{"formula": "PbK2O3", "sg": "No. 36", "xc": "r2SCAN", "electron density of states mass [m_e]": 0.53, "effective density of conduction states at 300 K [per cm³]": 9.6e+18, "distance to the next conduction band [eV]": 1.92, "hole mass [m_e]": 11, "hole density of states mass [m_e]": 12, "effective density of valence states at 300 K [per cm³]": 1.1e+21}
{"formula": "BiCa2KCl8", "sg": "No. 10", "xc": "r2SCAN+rVV10", "electron density of states mass [m_e]": 3.2, "effective density of conduction states at 300 K [per cm³]": 1.4e+20, "distance to the next conduction band [eV]": 0.34, "hole mass [m_e]": 2.3, "hole density of states mass [m_e]": 5.4, "effective density of valence states at 300 K [per cm³]": 3.1e+20}
{"formula": "MnCa2GeO6", "sg": "No. 14", "xc": "r2SCAN+U", "electron density of states mass [m_e]": 1.3, "effective density of conduction states at 300 K [per cm³]": 3.6e+19, "distance to the next conduction band of its spin [eV]": 0.00, "distance to the conduction bottom of the other spin [eV]": 1.19, "hole mass [m_e]": 4.7, "hole density of states mass [m_e]": 6.4}
{"formula": "CuCdGaS3", "sg": "Cm", "xc": "r2SCAN", "electron density of states mass [m_e]": 0.15, "effective density of conduction states at 300 K [per cm³]": 1.4e+18, "distance to the next conduction band [eV]": 1.82, "hole mass [m_e]": 0.80, "hole density of states mass [m_e]": 2.6, "effective density of valence states at 300 K [per cm³]": 1.1e+20}
{"formula": "WCrLaO6", "sg": "No. 163", "xc": "r2SCAN+U", "electron density of states mass [m_e]": 2.6, "effective density of conduction states at 300 K [per cm³]": 1.1e+20, "distance to the next conduction band of its spin [eV]": 0.08, "distance to the conduction bottom of the other spin [eV]": 0.10, "hole mass [m_e]": 4.8, "hole density of states mass [m_e]": 6.4}
{"formula": "V2Ti2AlS8", "sg": "No. 44", "xc": "r2SCAN", "electron density of states mass [m_e]": 1.6, "effective density of conduction states at 300 K [per cm³]": 5.2e+19, "distance to the next conduction band of its spin [eV]": 0.10, "hole mass [m_e]": 4.2, "hole density of states mass [m_e]": 3.3, "effective density of valence states at 300 K [per cm³]": 1.5e+20}
{"formula": "CuNa2RbS2", "sg": "No. 139", "xc": "r2SCAN+rVV10", "electron density of states mass [m_e]": 0.39, "effective density of conduction states at 300 K [per cm³]": 6.2e+18, "distance to the next conduction band [eV]": 1.85, "hole mass [m_e]": 2.3, "hole density of states mass [m_e]": 5.0, "effective density of valence states at 300 K [per cm³]": 2.8e+20}
{"formula": "LiNaCs2Se2", "sg": "No. 72", "xc": "r2SCAN+rVV10", "electron density of states mass [m_e]": 0.94, "effective density of conduction states at 300 K [per cm³]": 2.3e+19, "distance to the next conduction band [eV]": 0.10, "hole mass [m_e]": 1.7, "hole density of states mass [m_e]": 2.6, "effective density of valence states at 300 K [per cm³]": 1.1e+20}
{"formula": "HgZnSe2", "sg": "R3m", "xc": "r2SCAN+rVV10", "electron density of states mass [m_e]": 0.039, "effective density of conduction states at 300 K [per cm³]": 1.9e+17, "distance to the next conduction band [eV]": 1.93, "hole mass [m_e]": 0.57, "hole density of states mass [m_e]": 1.3, "effective density of valence states at 300 K [per cm³]": 3.9e+19}
{"formula": "C10H6OS2", "sg": "P212121", "xc": "r2SCAN+rVV10", "electron density of states mass [m_e]": 9.5, "effective density of conduction states at 300 K [per cm³]": 7.3e+20, "distance to the next conduction band [eV]": 0.00, "hole mass [m_e]": 39, "hole density of states mass [m_e]": 18, "effective density of valence states at 300 K [per cm³]": 1.9e+21}
{"formula": "C9H5ClN2O2", "sg": "P-1", "xc": "r2SCAN+rVV10", "electron density of states mass [m_e]": 12, "effective density of conduction states at 300 K [per cm³]": 1.1e+21, "distance to the next conduction band [eV]": 0.00, "hole mass [m_e]": 16, "hole density of states mass [m_e]": 13, "effective density of valence states at 300 K [per cm³]": 1.2e+21}
{"formula": "Sr3W2O9", "sg": "R-3c", "xc": "r2SCAN", "electron density of states mass [m_e]": 11, "effective density of conduction states at 300 K [per cm³]": 9.3e+20, "distance to the next conduction band [eV]": 0.00, "hole mass [m_e]": 3.0, "hole density of states mass [m_e]": 2.8, "effective density of valence states at 300 K [per cm³]": 1.2e+20}